Calculated properties

Formula & Space group & System & Theory & Remark & Result \\
\hline
dipalladium silicide & P-62m & point defect Na_i & r2SCAN & not checked against measurements & solution energy of Na relative to bulk Na 1.04 eV \\
osmium & P63/mmc & point defect Zn_Os & PBEsol on r2SCAN geometries & not checked against measurements & solution energy of Zn relative to bulk Zn 1.23 eV \\
an extra Rh atom in amorphous TiSi2O6 & - & charge +1, Fermi level at mid-gap, mean over cells' lowest sites & r2SCAN & not checked against measurements; a learned potential made the glass; the glass settled further in some cells & solution energy referenced to bulk Rh 1.78 eV; solution energy relative to an isolated Rh atom -3.62 eV \\
niobium disilicide & P6222 & point defect Pd_Si & r2SCAN & not checked against measurements & solution energy of Pd relative to bulk Pd and bulk Si 1.13 eV \\
Hf & P63/mmc & interstitial Ag & r2SCAN & not checked against measurements & solution energy of Ag relative to bulk Ag 3.56 eV \\
TiB2 & P6/mmm & N trapped at a vacancy of B, N next to 3 B, including the vacancy's formation, N taken from NH3 with release of H2, removed B referred to the pure element & PBEsol on rescaled r2SCAN geometries & not checked against measurements & solution energy without ZPE correction 3.77 eV; ΔE_sol (with r2SCAN ZPE correction) 3.34 eV \\
molybdenum monophosphide & P-6m2 & Cl bound to the P vacancy, Cl coordinated by 6 Mo and 2 P, vacancy formation energy included, Cl referenced to Cl2 gas and removed P to elemental P & r2SCAN+rVV10 on rescaled r2SCAN geometries & not checked against measurements & solution energy without ZPE correction 2.91 eV; ΔE_sol (with r2SCAN ZPE correction) 2.94 eV \\
Ge interstitial in a-TaC & - & initially placed in the largest voids and relaxed, averaged over sites & r2SCAN & not checked against measurements; a learned potential made the glass; an estimate, as the glass settled further at some sites; the glass settled further at some sites & solution energy referenced to bulk Ge 1.00 eV \\
Ge interstitial in a-Ru80P20 & - & initially placed in the largest voids and relaxed, averaged over sites & RPBE on r2SCAN geometries & not checked against measurements; a learned potential made the glass & solution energy referenced to bulk Ge 0.21 eV \\
dinickel silicide & Pnma & point defect Ru_Si, chemical potentials bounded by the elemental phases or spontaneous vacancy formation, competing compounds not considered & r2SCAN & not checked against measurements & Ru impurity formation energy in the Ni-rich limit, referenced to bulk Ru 1.43 eV; Ru impurity formation energy in the Si-rich limit, referenced to bulk Ru 3.01 eV \\
rhodium aluminide & Pm-3m & point defect Na_Rh & PBEsol on r2SCAN geometries & not checked against measurements & solution energy of Na relative to bulk Na and bulk Rh 3.77 eV \\
ScAl & Pm-3m & Pt on Sc's site & RPBE on r2SCAN geometries & not checked against measurements; may not be converged with the cell's size & solution energy of Pt relative to bulk Pt and bulk Sc -0.81 eV \\